DFT (r2SCAN) gives Sc4Co3Ru (P4/mmm) a shear elastic modulus of 66 GPa and a Young's modulus E of 164 GPa.
DFT (r2SCAN) predicts that Sc8C3N (R-3m) has a shear elastic modulus of 59 GPa and a Young's modulus E of 146 GPa.